Fe5Sn7 in I4mm by PBEsol+DMFT => largest local d moment surviving at long times in the paramagnet 1.656 Bohr magnetons, instantaneous d-shell moment (maximum over sites) 2.244 Bohr magnetons
TaMo3S6Se2 in P-6m2, Cl substituting for Se, 1 in 8 by PBEsol+DMFT => largest local d moment surviving at long times in the paramagnet 0.054 Bohr magnetons, instantaneous d-shell moment (maximum over sites) 1.739 Bohr magnetons
alpha-Sr2VO4 in I4/mmm by PBEsol+DMFT => largest local d moment surviving at long times in the paramagnet 0.688 Bohr magnetons, instantaneous d-shell moment (maximum over sites) 1.577 Bohr magnetons
rock-salt CrN by PBEsol+DMFT (remark: not the ground state) => largest local d moment surviving at long times in the paramagnet 2.637 Bohr magnetons, instantaneous d-shell moment (maximum over sites) 2.894 Bohr magnetons
monoclinic HfRuCo2B in P2/m, Al replacing B (Al_{B}), 1 in 6 by PBEsol+DMFT => largest local d moment surviving at long times in the paramagnet 0.333 Bohr magnetons, instantaneous d-shell moment (maximum over sites) 1.452 Bohr magnetons
cubic BaSrCaFeO6 in F-43m, Sc replacing Ca (Sc_{Ca}), 1 in 4 by PBEsol+DMFT => largest local d moment surviving at long times in the paramagnet 2.698 Bohr magnetons, instantaneous d-shell moment (maximum over sites) 3.007 Bohr magnetons
χ-WCo3, Ga replacing Co (Ga_{Co}), 16.7% Ga by PBEsol+DMFT => largest local d moment surviving at long times in the paramagnet 0.262 Bohr magnetons, instantaneous d-shell moment (maximum over sites) 1.484 Bohr magnetons
CuAl2-type Cr2B by PBEsol+DMFT => largest local d moment surviving at long times in the paramagnet 0.231 Bohr magnetons, instantaneous d-shell moment (maximum over sites) 1.936 Bohr magnetons
tetragonal RhAl4Ge in I4_1/amd by PBEsol+DMFT => largest local d moment surviving at long times in the paramagnet 0.028 Bohr magnetons, instantaneous d-shell moment (maximum over sites) 1.073 Bohr magnetons, mass enhancement m*/m 1.006
triclinic Ti2CrMoC4 in P-1, neutral missing Ti atom (v_{Ti}), 32-atom cell by PBEsol+DMFT => largest local d moment surviving at long times in the paramagnet 0.804 Bohr magnetons, instantaneous d-shell moment (maximum over sites) 2.055 Bohr magnetons
tetragonal Hf2VAuC in P4/mmm by PBEsol+DMFT => largest local d moment surviving at long times in the paramagnet 1.087 Bohr magnetons, instantaneous d-shell moment (maximum over sites) 2.044 Bohr magnetons
KLiMnCl6 in P312, neutral O interstitial, 27-atom cell by PBEsol+DMFT => largest local d moment surviving at long times in the paramagnet 3.261 Bohr magnetons, instantaneous d-shell moment (maximum over sites) 3.474 Bohr magnetons
YFe2GeP in I4mm, (100) surface, 3.9 Å film by PBEsol+DMFT => largest local d moment surviving at long times in the paramagnet 1.145 Bohr magnetons, instantaneous d-shell moment (maximum over sites) 1.975 Bohr magnetons, mass enhancement m*/m 2.709
ZrMnRh2 in P4/mmm, neutral Mn vacancy, 32-atom cell by PBEsol+DMFT (remark: not the ground state) => largest local d moment surviving at long times in the paramagnet 3.943 Bohr magnetons, instantaneous d-shell moment (maximum over sites) 4.049 Bohr magnetons
HfV2WN2 in P4mm, P substituting for N (next to 4 Hf, 1 V and 1 W), 25% P by PBEsol+DMFT => largest local d moment surviving at long times in the paramagnet 0.347 Bohr magnetons, instantaneous d-shell moment (maximum over sites) 1.885 Bohr magnetons
orthorhombic Ni8CrIn7 in Cmmm, middle pair by PBEsol+DMFT => largest local d moment surviving at long times in the paramagnet 4.132 Bohr magnetons, instantaneous d-shell moment (maximum over sites) 4.253 Bohr magnetons
La2NiCuO6 in R-3, (11-20) surface, 5.4 Å film by PBEsol+DMFT => largest local d moment surviving at long times in the paramagnet 0.893 Bohr magnetons, instantaneous d-shell moment (maximum over sites) 1.360 Bohr magnetons, mass enhancement m*/m 3.696
orthorhombic VWAsP in Pmn2_1, (010)-oriented surface, 11.4 Å film by PBEsol+DMFT => largest local d moment surviving at long times in the paramagnet 0.224 Bohr magnetons, instantaneous d-shell moment (maximum over sites) 1.895 Bohr magnetons, mass enhancement m*/m 1.144
CaCo6Sb4 in P-6m2, Ge substituting for Sb (9-fold site), 1 in 12 by PBEsol+DMFT => largest local d moment surviving at long times in the paramagnet 0.279 Bohr magnetons, instantaneous d-shell moment (maximum over sites) 1.407 Bohr magnetons
CuBiO3, film with its surfaces parallel to the (100) planes, about 10 Å thick (on the ordered crystal's own axes), with P for the outermost Bi by PBEsol+DMFT => largest local d moment surviving at long times in the paramagnet 0.792 Bohr magnetons, instantaneous d-shell moment (maximum over sites) 0.930 Bohr magnetons
FePt2, film with its surfaces parallel to the (10-10) planes, about 13 Å thick, with Cr for the outermost Fe by PBEsol+DMFT => largest local d moment surviving at long times in the paramagnet 3.972 Bohr magnetons, instantaneous d-shell moment (maximum over sites) 4.122 Bohr magnetons
La2Ni4AlP3 in P-4m2, Ga substituting for Al, 1 in 4 by PBEsol+DMFT => largest local d moment surviving at long times in the paramagnet 0.079 Bohr magnetons, instantaneous d-shell moment (maximum over sites) 1.007 Bohr magnetons
CrFeSb4 in P2/m, (110) surface, 8.3 Å film by PBEsol+DMFT => largest local d moment surviving at long times in the paramagnet 3.991 Bohr magnetons, instantaneous d-shell moment (maximum over sites) 4.122 Bohr magnetons
rhombohedral BiFeO3 in R3c, Lu replacing Bi (Lu_{Bi}), 1 in 8 by PBEsol+DMFT => largest local d moment surviving at long times in the paramagnet 4.687 Bohr magnetons, instantaneous d-shell moment (maximum over sites) 4.716 Bohr magnetons
orthorhombic Ta2WVS8 in Pmm2 by PBEsol+DMFT => largest local d moment surviving at long times in the paramagnet 0.907 Bohr magnetons, instantaneous d-shell moment (maximum over sites) 1.962 Bohr magnetons
monoclinic KV5S8 in C2/m, neutral missing vanadium atom (Va_{V}) (site 3 of 3), 28-atom cell by PBEsol+DMFT => largest local d moment surviving at long times in the paramagnet 1.464 Bohr magnetons, instantaneous d-shell moment (maximum over sites) 2.207 Bohr magnetons
perovskite YRuO3, (001)-oriented surface, 10.2 Å film by PBEsol+DMFT => largest local d moment surviving at long times in the paramagnet 0.721 Bohr magnetons, instantaneous d-shell moment (maximum over sites) 1.480 Bohr magnetons, mass enhancement m*/m 2.167
1T-PtS2, vanadium replacing Pt, 11.1% V by PBEsol+DMFT => largest local d moment surviving at long times in the paramagnet 2.697 Bohr magnetons, instantaneous d-shell moment (maximum over sites) 3.001 Bohr magnetons
MnBiO4, film with its surfaces parallel to the (110) planes, about 8 Å thick (on the ordered crystal's own axes), with S for the outermost O by PBEsol+DMFT => largest local d moment surviving at long times in the paramagnet 2.546 Bohr magnetons, instantaneous d-shell moment (maximum over sites) 2.859 Bohr magnetons
MgMnAu2, film with its surfaces parallel to the (110) planes, about 9 Å thick, with Cd for the outermost Mg by PBEsol+DMFT => largest local d moment surviving at long times in the paramagnet 3.847 Bohr magnetons, instantaneous d-shell moment (maximum over sites) 3.915 Bohr magnetons
tetragonal PtPd5As in P4/mmm, Si replacing As (Si_{As}), 1 in 4 by PBEsol+DMFT => largest local d moment surviving at long times in the paramagnet 0.045 Bohr magnetons, instantaneous d-shell moment (maximum over sites) 0.741 Bohr magnetons
Ti2Pt in I4/mmm, Ag substituting for Pt, 1 in 9 by PBEsol+DMFT => largest local d moment surviving at long times in the paramagnet 0.098 Bohr magnetons, instantaneous d-shell moment (maximum over sites) 1.643 Bohr magnetons